We ran r²SCAN on NaFeH3(11-20) (P6_3/mmc) (t_film = 7.5 Å) and found that its work function is 3.4 eV. We ran PET-MAD-S 1.6 (machine-learned potential) on a vanadium atom occupying a Ta lattice site (site 2 of 2) in Ta2W3S8Se2 (P1) (on 1 of 4 sublattice sites) (remark: doubtful: it includes the strain energy of another functional's geometry) and found that its substitution energy is 0.6 eV. We ran optB86b-vdW on ZrRhPdAl(100) (I-4m2) (t_film = 8.3 Å) and found that its density of states within about 0.2 eV of the Fermi level is 0.633 states/eV per atom. When the (110) surface of Cd2OS (I-42d) (5.8 Å film) is calculated with GGA-PBEsol, the surface energy is 0.6 J/m². When a Ge atom occupying a Pt lattice site (next to 11 Pt and 1 Ti) in TiPt8 (I4/mmm) (2.5% Ge-doped) is calculated with GGA-PBEsol, the density of states within about 0.4 eV of the Fermi level is 0.790 states/eV per atom. When ordered Hf0.5Ti0.5Au (C2/m) is calculated with r²SCAN, the bulk modulus is 148 GPa. We ran optB88-vdW on a S atom occupying a Te lattice site in GaSiTe4 (I-4) (on 1 of 20 sublattice sites) and found that its density of states within about 0.4 eV of the Fermi level is 0.520 states/eV per atom. We ran HSE03 on the (100) surface of Ca2CuFeO3Se (P4/nmm) (9.5 Å film) and found that its net moment is 0.6 μB per atom. We ran HSE on Mn2Ag2AsS6 (C2/m) (remark: not the ground state) and found that its net moment is 0.6 μB per atom. We ran rVV10 on a Sb atom occupying a Si lattice site in Zr5Si3N (P6_3/mcm) (on 1 of 12 sublattice sites) (remark: doubtful: it includes the strain energy of another functional's geometry) and found that its substitution energy is 0.7 eV. We ran GGA-PBEsol on ordered Ta0.5Nb0.5W2(10-10) (P-3m1) (t_film = 11.7 Å) (remark: doubtful) and found that its density of states within about 0.2 eV of the Fermi level is 0.688 states/eV per atom. When Rb2MnHgCl6 (Fm-3m) is calculated with DFT-LDA (remark: not the ground state), the largest spin moment on one atom is 4.468 μB. We ran MS-B86bl on Ir3Ni(11-20) (P-6m2) (t_film = 8.1 Å) and found that its work function is 4.8 eV. When ZrNbCN (P4mm) is calculated with r2SCAN+D3(BJ)-ATM (remark: doubtful: it includes the strain energy of another functional's geometry), the energy of formation is -1.2 eV per atom. When Pt substituting for Ni in NbNi3Se4 (P-43m) (1 in 12) is calculated with TM (remark: doubtful: the moment doesn't fit the electron count, so bands are partly filled on this k-mesh), the net spin moment of the cell is 9.608 μB and the largest spin moment on one atom is 0.706 μB. When a neutral As vacancy in YCu2As2 (P-3m1) (30-atom cell, from the pure elements) is calculated with MACE-MPA-0 (machine-learned potential), the defect formation energy is 2.0 eV. When Hg3Zn3Se4Te2 (Cm) is calculated with PET-OMat-S (machine-learned potential), the energy of formation is -0.4 eV per atom. We ran PET-MAD-S 1.6 (machine-learned potential) on Nb substituting for Ta in Ti3TaIn2C2 (P3m1) (1 in 4) and found that its substitution energy is -0.1 eV. When Pt2PdSn6(10-10) (P-3m1) (t_film = 7.9 Å) is calculated with GGA-PBEsol, the surface energy is 0.9 J/m². We ran MEAM (force field) on Pt8Al (I4/mmm) and found that its elastic constant C44 is 83.02 GPa, its Poisson's ratio (Hill average) is 0.386, its longitudinal speed of sound in a polycrystal is 4.362 km/s, its transverse speed of sound in a polycrystal is 1.881 km/s and its elastic Debye temperature is 257.7 K. We ran r²SCAN on TiPdSi(10-10) (P-62m) (t_film = 14.7 Å) and found that its surface energy is 2.2 J/m². When Rb2ReBr6 (Fm-3m) is calculated with HSE (remark: not the ground state), the net moment is 0.3 μB per atom. When MgTl2SiSe4 (I-42m) is calculated with r²SCAN, the volume is 27 Å³ per atom. When RbAuSeS2 (C2/c) is calculated with GGA-PBEsol, the volume is 27 Å³ per atom.